Simulation summary

r2SCAN meta-GGA predicts that Au4 Ce1 Ga1 Zn1 [I-4m2] (remark: doubtful: the cells may be in different spin or electronic states, so their differences needn't come from the stated change) has a N(E) within ~0.4 eV of EF of 0.756 states/eV per atom and a DOS spin polarization near EF of 52.66 %.
r²SCAN+D3(BJ) predicts that Bi3 Sb1 Se2 Te4 [Cm] has a V/N of 32.2 Å^3/atom.
As measured, Pu2O3 (P-3m1) has a formation enthalpy of -1656 kJ/mol (β (A), La2O3 type hexagonal). r2SCAN meta-GGA gives Pu2O3 [P-3m1] (remark: doubtful: it includes the strain energy of another functional's geometry) an E_form of -3.45 eV atom⁻¹.
PET-MAD-S 1.6 (machine-learned potential) predicts that the (110) Ru1 W8 surface [I4/mmm] (13.3 Å thin film) has a surface energy σ of 3.69 J m⁻².
r²SCAN+rVV10 predicts that Cr2 Mn1 V1 [F-43m] (remark: doubtful) has a N(E) within ~0.2 eV of EF of 0.208 states/eV per atom, a mean magnitude of the group velocity on the Fermi surface of 3.617 10⁵ m/s and a maximum atom-resolved spin moment of 2.790 μB.
r2SCAN meta-GGA predicts that a neutral vacancy on the tantalum sublattice in N1 Ta1 W1 [P3m1] (27-site supercell) has a N(E) within ~0.4 eV of EF of 0.434 states/eV per atom.
AM05 predicts that the (11-20) copper chromium disulfide surface [R3m] (3.5 Å thin film) has an electron work function of 4.74 eV.
PBEsol+DMFT predicts that a gold dopant on a platinum site in Co1 Hf1 Pt2 [P4/mmm] (25% Au doping) has a maximum long-time d-shell magnetic moment in the paramagnetic phase of 0.332 μB and a largest instantaneous d-shell magnetic moment of 1.442 μB.
r2SCAN meta-GGA predicts that a neutral oxygen interstitial in Cl6 Na1 Sb1 Tl1 [P312] (27-site supercell) has a maximum host-atom displacement Δr_max of 1.617 Å.
RS-DDH predicts that Au2 K2 Te4 Zr1 [C222] has a computed band-gap energy of 1.72 eV.
HSE06 hybrid DFT predicts that Ir3 Ni5 [Cmmm] has a N(E) within ~0.4 eV of EF of 0.820 states/eV per atom.
DFT (PBEsol) gives the (11-20) Ag1 S2 Y1 surface [P3m1] (6.0 Å thin film) a computed band-gap energy of 1.62 eV.
r2SCAN meta-GGA gives Cd substituting for Au (next to 2 Au and 8 Cu) in Au5Cu4Al [P4/mmm] (1 in 20) a N(E) within ~0.4 eV of EF of 0.277 states/eV per atom.
HSE06+D3(BJ) gives a nitrogen dopant on a sulfur site (4-fold site) in Bi1 O1 S2 Sb1 [Cmme] (1 in every 12 substituted) a computed largest spacing between adjacent energy levels near the Fermi level of 0.206 eV and a computed ε(lowest unoccupied) − ε(highest occupied) of 0.000 eV.
DFT (PBEsol) predicts that the (001) B1 Ba1 Cu1 Se3 surface [C2/m] (7.1 Å thin film) has a surface energy σ of 0.14 J m⁻².
MACE-MPA-0 (machine-learned potential) predicts that Lu substituting for Sc (12-fold site) in Sc3Rh [Pnma] (1 in 24) has a substitution energy E_sub of 0.06 eV.